DFT-r2SCAN gives Bi2Zr3LuLa4Sb2 in C2 a formation energy of -0.82 eV/atom.

r²SCAN+rVV10 gives Zr3NbSe6Te2 in P3m1 (remark: doubtful: it includes the strain energy of another functional's geometry) a formation energy of -1.15 eV/atom.

WC gives IrFeSc4 in P4/mmm (remark: doubtful: it includes the strain energy of another functional's geometry) a formation energy of -0.41 eV/atom.

DFT-r2SCAN gives GaFe4Hf3 in R-3m (remark: doubtful) a formation energy of -0.08 eV/atom.

DFT (LDA) gives Mo2VZrN4 in P3m1 (remark: doubtful: it includes the strain energy of another functional's geometry) a formation energy of -1.16 eV/atom.

PET-OMAD-S (machine-learned potential) gives AgZn2Au in P4/mmm a formation energy of -0.16 eV/atom.

RPA@r²SCAN predicts that Al4Cu2Ir in Cmmm has a formation energy of -0.49 eV/atom.

DFT (LDA) gives MoTiNbTe6 in P3m1 (remark: doubtful: it includes the strain energy of another functional's geometry) a formation energy of -0.37 eV/atom.

SevenNet-0 (machine-learned potential) predicts that SiGe3N4O2 in P1 has a formation energy of -0.87 eV/atom.

PET-OMAD-S (machine-learned potential) gives Bi3Rh4Ti4As in P-43m a formation energy of -0.60 eV/atom.

DFT (LDA) gives C6H2F2N2O in P2_12_12_1 (remark: doubtful: it includes the strain energy of another functional's geometry) a formation energy of -0.26 eV/atom.

DFT-PBEsol predicts that CdCu2GeS2Te2 in P1 has a formation energy of -0.22 eV/atom.

PET-OMat-S (machine-learned potential) predicts that ordered Cs1.5Na0.5S in P-4m2 has a formation energy of -0.94 eV/atom.

GAM predicts that Al2TiCa3O9 in P-3m1 has a formation energy of -2.30 eV/atom.

RPA@r²SCAN gives NiOsSc2 in P4/mmm a formation energy of -0.47 eV/atom.

DFT-r2SCAN gives HfRu4Ge3 in Pmmm a formation energy of -0.41 eV/atom.